DFT results

- orthorhombic CoTa4C2 in Cmcm, No. 63: DFT-r2SCAN dNN(Ta–C) 2.17 Å, dNN(Ta–Co) 2.48 Å
- C11H15NO in P-1: r2SCAN+rVV10 shifted to the HSE06 gap RI at 589 nm (vibration direction 49° from a) 1.56, refractive index n at 21° from [010] (λ = 589 nm) 1.73, n at 589 nm along the indicatrix axis 39° from the crystallographic c axis 1.82
- Cs2RbBi2Br9 in P321: DFT-r2SCAN r²SCAN energy gap without spin-orbit interaction 2.87 eV
- tetragonal Ir2Nb5Ta in P-4m2, No. 115: DFT-r2SCAN mean imaginary dielectric constant ε₂ due to interband transitions at wavelengths of 800 to 2500 nm 59
- monoclinic CrInCl4 in C2/c, No. 15: DFT-HSE06 calculated smallest direct gap 2.28 eV
- NdNi2B2C in I4/mmm: DFT-r2SCAN shear modulus μ 78.2 GPa, Young's modulus (Y) 205 GPa, Poisson's ratio σ 0.31, ρ_calc 7.25 g/cm^3, bulk modulus 184 GPa, Ranganathan–Ostoja-Starzewski anisotropy index 0.38
- stannite-type HgCu2GeTe4: HSE06 + SOC effective mass of electrons 0.17 m_e
- monoclinic AuYBaSe3 in C2/m, No. 12: r2SCAN+rVV10 calculated lowest direct bandgap including spin-orbit interaction 0.06 eV
- tetragonal Ga4Pt3NiY2 in P-4m2, No. 115: DFT-r2SCAN total DOS at the Fermi energy calculated with SOC 0.50 per eV per atom
- monoclinic SnCu2Ba2 in C2/c, No. 15: DFT-r2SCAN interband contribution to ε2 at 3 eV 9.2, interband contribution to ε2 at 5 eV 5.3
- tetragonal In6Y11Si4 in I4/mmm, No. 139: DFT-r2SCAN dNN(Y–Si) 2.82 Å, distance between nearest indium atoms 2.94 Å, dNN(Y–In) 3.08 Å
- orthorhombic AgSr2F6 in Cmce, No. 64: r2SCAN shifted to the HSE06 gap static refractive index n(0) 1.54, electronic dielectric constant 2.38, refractive index n (λ = 589 nm) 1.56, birefringence in the long-wavelength limit 0.043, refractive-index anisotropy at 589 nm 0.050, reciprocal dispersive power 40
- TlSrSmBr6 in P-31c: r2SCAN+rVV10 ΔE(VB1–VB2) 0.37 eV
- C7H4ClFO in P21/c: r2SCAN+rVV10 average C Bader charge 0.24 e, average H Bader charge 0.11 e, average O Bader charge -1.18 e, average Cl Bader charge -0.27 e, average F Bader charge -0.69 e
- monoclinic CuIr2Mg8 in C2/m, No. 12, Mössbauer hyperfine parameters of 193Ir: DFT-r2SCAN chemical isomer shift of Ir relative to iridium metal 0.68 mm/s
- ZrFe4Ni in F-43m: DFT-r2SCAN free-carrier plasma frequency 3.07 eV, rms band velocity at the Fermi level 2.04 ×10⁵ m/s, ρ0λ product 15.0 ×10⁻¹⁶ Ω m², current spin polarization 42 %
- orthorhombic Pt6Ni5V in Cmmm, No. 65: DFT-r2SCAN Fermi-level density of states 0.84 per eV per atom
- monoclinic AuAsO3 in C2/m, No. 12: DFT-r2SCAN ΔHf -0.83 eV atom⁻¹
- tetragonal NpRb4Se5 in I4, No. 79: r2SCAN+rVV10 spontaneous magnetization 0.032 T, spin polarization at the Fermi level 100 %
- trigonal InSrRbBr6 in P-31c, No. 163: r2SCAN+rVV10 Sr NQCC (absolute value) 17.3 MHz, highest-frequency Sr NQR line 2.89 MHz, Vzz(In) -0.69 ×10²¹ V/m², In-site field-gradient asymmetry parameter 0.00, In NQCC (absolute value) 13.0 MHz, highest-frequency In NQR line 2.16 MHz
- trigonal MoNbCsO6 in P3, No. 143: DFT-r2SCAN hull distance 74 meV atom⁻¹, E_coh 5.77 eV atom⁻¹, ρ_calc 4.30 g/cm^3
- monoclinic SnCu2AgF8 in C2/m, No. 12: r2SCAN+U 5p orbital population per Sn atom (occupied states) 0.7, barycentre of the filled part of the Sn 5p band referenced to the Fermi energy -7.63 eV, 2p orbital population per F atom (occupied states) 5.7, barycentre of the filled part of the F 2p band referenced to the Fermi energy -5.95 eV
- tetragonal Sc5Si2Te in I4/mcm, No. 140: DFT-r2SCAN electron count per formula unit in the interstitial region 0.16
- Ra2MgBi2 in Ibam: r2SCAN+rVV10 average volume of radium atoms by Bader partitioning 37.5 Å³, average volume of magnesium atoms by Bader partitioning 8.3 Å³, average volume of bismuth atoms by Bader partitioning 62.7 Å³